Calculations on polar orthorhombic Hf0.75Zr0.25O2 (space group 29) with cation-site Ga at 6.25% and compensating O vacancies on 1.56% of the O sublattice (σ = 0, Hf23Zr7Ga2O63 SQS (one configuration), monodomain, direction 1 = longest axis, direction 3 = +P defined from the fluorite structure) with HSE06 (remark: not checked against measurements) yield a C11 of 315 GPa, a C22 of 396 GPa, a C33 of 405 GPa, a C23 of 130 GPa, a C13 of 91 GPa and a C12 of 119 GPa.

Calculations on calcium- and titanium-codoped wurtzite GaN, with 4.17% and 4.17% of cation sites occupied, respectively (zero pressure, one Ga44Ca2Ti2N48 SQS, single-domain state) with PBEsol (remark: not checked against measurements) yield a C11 of 315 GPa, a C12 of 128 GPa, a C13 of 100 GPa, a C33 of 335 GPa and a C44 of 83 GPa.

Calculations on La-substituted wurtzite Zn0.67Mg0.33O (cation-site fraction 8.33%) with compensating cation vacancies (cation-site fraction 4.17%) (zero pressure, one Zn26Mg16La4O48 SQS, single-domain state) with r²SCAN (remark: not checked against measurements) yield a C11 of 161 GPa, a C12 of 92 GPa, a C13 of 83 GPa, a C33 of 152 GPa and a C44 of 35 GPa.

With r2SCAN+rVV10, we obtain for Gd-substituted wurtzite GaN (8.33% cation-site substitution) ((0001) monodomain film, in-plane biaxial strain -3%, a single quasi-random Ga44Gd4N48 configuration) (remark: not checked against measurements) a C11 of 355 GPa, a C12 of 171 GPa, a C13 of 125 GPa, a C33 of 392 GPa and a C44 of 74 GPa.

With PBEsol, we obtain for B-substituted wurtzite AlN (16.7% cation-site substitution) ((0001) monodomain film, in-plane biaxial strain +2%, a single quasi-random Al40B8N48 configuration) (remark: not checked against measurements) a C11 of 366 GPa, a C12 of 116 GPa, a C13 of 116 GPa, a C33 of 328 GPa and a C44 of 126 GPa.

Calculations on wurtzite GaN with In on 33.3% of the cation sites ((0001) film at 0% biaxial strain, one quasi-random Ga32In16N48 cell, single domain) with LDA (remark: not checked against measurements) yield a C11 of 306 GPa, a C12 of 129 GPa, a C13 of 102 GPa, a C33 of 335 GPa and a C44 of 76 GPa.

Calculations on wurtzite AlN with Ca on 16.7% of the cation sites and Zr on 16.7% of the cation sites ((0001) film at -3% biaxial strain, one quasi-random Al32Ca8Zr8N48 cell, single domain) with r2SCAN+rVV10 (remark: not checked against measurements) yield a C11 of 279 GPa, a C12 of 141 GPa, a C13 of 125 GPa, a C33 of 284 GPa and a C44 of 58 GPa.

With PBEsol, we obtain for polar orthorhombic (Pca21) HfO2 with Sc on 6.25% of the cation sites, compensating vacancies on 1.56% of the O sites and uncompensated vacancies on 1.56% of the O sites (stress-free, one quasi-random Hf30Sc2O62 cell, single domain, axis 1 the long one and 3 along the polarization as counted from fluorite) (remark: not checked against measurements) a C11 of 374 GPa, a C22 of 378 GPa, a C33 of 376 GPa, a C23 of 128 GPa, a C13 of 118 GPa and a C12 of 149 GPa.

Calculations on Gd-substituted wurtzite AlN (8.33% cation-site substitution) ((0001) monodomain film, in-plane biaxial strain 0%, a single quasi-random Al44Gd4N48 configuration) with LDA (remark: not checked against measurements) yield a C11 of 346 GPa, a C12 of 143 GPa, a C13 of 120 GPa, a C33 of 321 GPa and a C44 of 101 GPa.

With PBEsol, we obtain for Hf0.5Zr0.5O2 (polar orthorhombic, Pca2_1) with Mg on 3.12% of cation sites and O-site vacancies of which 1.56% of O sites are compensating and 3.12% uncompensated (σ = 0, Zr16Hf15MgO61 SQS (one configuration), monodomain, direction 1 = longest axis, direction 3 = +P defined from the fluorite structure) (remark: not checked against measurements) a C11 of 344 GPa, a C22 of 366 GPa, a C33 of 359 GPa, a C23 of 123 GPa, a C13 of 111 GPa and a C12 of 138 GPa.

With PBEsol, we obtain for B-substituted wurtzite Al0.75Sc0.25N (8.33% cation-site substitution) ((0001) monodomain film, in-plane biaxial strain -1%, a single quasi-random Al32Sc12B4N48 configuration) (remark: not checked against measurements) a C11 of 292 GPa, a C12 of 142 GPa, a C13 of 121 GPa, a C33 of 244 GPa and a C44 of 87 GPa.

With r2SCAN+rVV10, we obtain for magnesium- and germanium-codoped wurtzite AlN, with 16.7% and 16.7% of cation sites occupied, respectively (zero pressure, one Al32Mg8Ge8N48 SQS, single-domain state) (remark: not checked against measurements) a C11 of 360 GPa, a C12 of 129 GPa, a C13 of 100 GPa, a C33 of 344 GPa and a C44 of 106 GPa.

Calculations on Ce-alloyed polar Pca2₁ Hf0.5Zr0.5O2 with Ce on 25% of cation sites (σ = 0, Hf12Zr12Ce8O64 SQS (one configuration), monodomain, direction 1 = longest axis, direction 3 = +P defined from the fluorite structure) with PBEsol (remark: not checked against measurements) yield a C11 of 320 GPa, a C22 of 378 GPa, a C33 of 377 GPa, a C23 of 146 GPa, a C13 of 124 GPa and a C12 of 140 GPa.

Calculations on polar orthorhombic ZrO2 (space group 29) with cation-site In at 12.5% and compensating O vacancies on 3.12% of the O sublattice (σ = 0, Zr28In4O62 SQS (one configuration), monodomain, direction 1 = longest axis, direction 3 = +P defined from the fluorite structure) with PBEsol (remark: not checked against measurements) yield a C11 of 313 GPa, a C22 of 348 GPa, a C33 of 340 GPa, a C23 of 124 GPa, a C13 of 100 GPa and a C12 of 133 GPa.

Calculations on Si-alloyed polar Pca2₁ HfO2 with Si on 3.12% of cation sites (σ = 0, Hf31SiO64 SQS (one configuration), monodomain, direction 1 = longest axis, direction 3 = +P defined from the fluorite structure) with r2SCAN+rVV10 (remark: not checked against measurements) yield a C11 of 354 GPa, a C22 of 389 GPa, a C33 of 401 GPa, a C23 of 130 GPa, a C13 of 104 GPa and a C12 of 127 GPa.

With r2SCAN+rVV10, we obtain for polar orthorhombic (Pca21) HfO2 ((101) film at -2% biaxial strain, single domain, axis 1 the long one and 3 along the polarization as counted from fluorite) (remark: not checked against measurements) a C11 of 454 GPa, a C22 of 414 GPa, a C33 of 412 GPa, a C23 of 143 GPa, a C13 of 138 GPa and a C12 of 191 GPa.

With r2SCAN+rVV10, we obtain for zinc- and hafnium-codoped wurtzite AlN, with 16.7% and 16.7% of cation sites occupied, respectively ((0001) monodomain film, in-plane biaxial strain +2%, a single quasi-random Al32Zn8Hf8N48 configuration) (remark: not checked against measurements) a C11 of 299 GPa, a C12 of 126 GPa, a C13 of 120 GPa, a C33 of 219 GPa and a C44 of 105 GPa.

Calculations on polar orthorhombic ZrO2 (space group 29) with cation-site Ba at 3.12% and compensating O vacancies on 1.56% of the O sublattice (coherently strained (001) film, -3% biaxial, disorder represented by one Zr31BaO63 quasirandom cell, single ferroelectric domain, 1-axis long, 3-axis parallel to the fluorite-referenced polarization) with r2SCAN+rVV10 (remark: not checked against measurements) yield a C11 of 440 GPa, a C22 of 345 GPa, a C33 of 384 GPa, a C23 of 144 GPa, a C13 of 137 GPa and a C12 of 200 GPa.

With r²SCAN, we obtain for Sc-substituted wurtzite AlN (41.7% cation-site substitution) ((0001) monodomain film, in-plane biaxial strain -2%, a single quasi-random Al28Sc20N48 configuration) (remark: not checked against measurements) a C11 of 311 GPa, a C12 of 157 GPa, a C13 of 138 GPa, a C33 of 234 GPa and a C44 of 84 GPa.

Calculations on polar orthorhombic (Pca21) ZrO2 with N on 1.56% of the anion sites and F on 1.56% of the anion sites (σ = 0, Zr32O62NF simulation cell, monodomain, direction 1 = longest axis, direction 3 = +P defined from the fluorite structure) with HSE06 (remark: not checked against measurements) yield a C11 of 355 GPa, a C22 of 403 GPa, a C33 of 400 GPa, a C23 of 132 GPa, a C13 of 101 GPa and a C12 of 136 GPa.

Calculations on polar orthorhombic HfO2 (space group 29) with cation-site Ba at 9.38% and compensating O vacancies on 4.69% of the O sublattice (σ = 0, Hf29Ba3O61 SQS (one configuration), monodomain, direction 1 = longest axis, direction 3 = +P defined from the fluorite structure) with PBEsol (remark: not checked against measurements; a more distorted form of the stress-free polar phase is lower) yield a C11 of 303 GPa, a C22 of 298 GPa, a C33 of 295 GPa, a C23 of 98 GPa, a C13 of 94 GPa and a C12 of 116 GPa.

With PBEsol, we obtain for polar orthorhombic Hf0.5Zr0.5O2 (space group 29) with cation-site Ca at 3.12% and compensating O vacancies on 1.56% of the O sublattice (coherently strained (001) film, +1% biaxial, disorder represented by one Zr16Hf15CaO63 quasirandom cell, single ferroelectric domain, 1-axis long, 3-axis parallel to the fluorite-referenced polarization) (remark: not checked against measurements) a C11 of 320 GPa, a C22 of 363 GPa, a C33 of 354 GPa, a C23 of 117 GPa, a C13 of 101 GPa and a C12 of 118 GPa.

Calculations on Gd-substituted wurtzite Ga0.75Sc0.25N (8.33% cation-site substitution) (zero pressure, one Ga32Sc12Gd4N48 SQS, single-domain state) with r2SCAN+rVV10 (remark: not checked against measurements) yield a C11 of 267 GPa, a C12 of 142 GPa, a C13 of 119 GPa, a C33 of 228 GPa and a C44 of 73 GPa.

With HSE06, we obtain for polar orthorhombic ZrO2 (space group 29) with cation-site Er at 18.8% and compensating O vacancies on 4.69% of the O sublattice (σ = 0, Zr26Er6O61 SQS (one configuration), monodomain, direction 1 = longest axis, direction 3 = +P defined from the fluorite structure) (remark: not checked against measurements; the polar phase is strongly distorted; a more distorted form of the stress-free polar phase is lower) a C11 of 299 GPa, a C22 of 379 GPa, a C33 of 384 GPa, a C23 of 126 GPa, a C13 of 91 GPa and a C12 of 116 GPa.

With r²SCAN, we obtain for polar orthorhombic HfO2 (space group 29) with cation-site Ca at 9.38% and compensating O vacancies on 4.69% of the O sublattice (σ = 0, Hf29Ca3O61 SQS (one configuration), monodomain, direction 1 = longest axis, direction 3 = +P defined from the fluorite structure) (remark: not checked against measurements; the polar phase is strongly distorted; a more distorted form of the stress-free polar phase is lower) a C11 of 308 GPa, a C22 of 383 GPa, a C33 of 392 GPa, a C23 of 129 GPa, a C13 of 106 GPa and a C12 of 124 GPa.

Calculations on magnesium- and hafnium-codoped wurtzite GaN, with 4.17% and 4.17% of cation sites occupied, respectively (zero pressure, one Ga44Mg2Hf2N48 SQS, single-domain state) with r²SCAN (remark: not checked against measurements) yield a C11 of 340 GPa, a C12 of 132 GPa, a C13 of 100 GPa, a C33 of 361 GPa and a C44 of 92 GPa.

Calculations on the polar o-phase of ZrO2 (Pca2₁) ((011)-oriented film, ε = +3% (biaxial), monodomain, x1 along the long cell axis, x3 along P referenced to fluorite) with PBEsol (remark: not checked against measurements) yield a C11 of 194 GPa, a C22 of 324 GPa, a C33 of 330 GPa, a C23 of 98 GPa, a C13 of 44 GPa and a C12 of 67 GPa.

Calculations on Te-alloyed polar Pca2₁ Hf0.5Zr0.5O2 with Te on 6.25% of cation sites (σ = 0, Hf15Zr15Te2O64 SQS (one configuration), monodomain, direction 1 = longest axis, direction 3 = +P defined from the fluorite structure) with r²SCAN (remark: not checked against measurements) yield a C11 of 349 GPa, a C22 of 375 GPa, a C33 of 371 GPa, a C23 of 124 GPa, a C13 of 105 GPa and a C12 of 138 GPa.

With HSE06, we obtain for boron- and lanthanum-codoped wurtzite AlN, with 8.33% and 8.33% of cation sites occupied, respectively (zero pressure, one Al40B4La4N48 SQS, single-domain state) (remark: not checked against measurements) a C11 of 306 GPa, a C12 of 120 GPa, a C13 of 119 GPa, a C33 of 323 GPa and a C44 of 96 GPa.

With PBEsol, we obtain for polar orthorhombic ZrO2 (space group 29) with cation-site Er at 6.25% and compensating O vacancies on 1.56% of the O sublattice (σ = 0, Zr30Er2O63 SQS (one configuration), monodomain, direction 1 = longest axis, direction 3 = +P defined from the fluorite structure) (remark: not checked against measurements) a C11 of 348 GPa, a C22 of 363 GPa, a C33 of 359 GPa, a C23 of 125 GPa, a C13 of 114 GPa and a C12 of 144 GPa.

Calculations on Si-substituted wurtzite Al0.75Sc0.25N (cation-site fraction 18.8%) with compensating cation vacancies (cation-site fraction 6.25%) (zero pressure, one Al24Sc12Si9N48 SQS, single-domain state) with LDA (remark: not checked against measurements) yield a C11 of 306 GPa, a C12 of 151 GPa, a C13 of 117 GPa, a C33 of 190 GPa and a C44 of 103 GPa.

With PBEsol, we obtain for Pca2_1 ZrO2:(Al,Si) with 12.5% Al and 6.25% Si on the cation sublattice and 3.12% charge-compensating V_O on the O sublattice (σ = 0, Zr26Al4Si2O62 SQS (one configuration), monodomain, direction 1 = longest axis, direction 3 = +P defined from the fluorite structure) (remark: not checked against measurements; the polar phase is strongly distorted) a C11 of 211 GPa, a C22 of 310 GPa, a C33 of 320 GPa, a C23 of 120 GPa, a C13 of 89 GPa and a C12 of 103 GPa.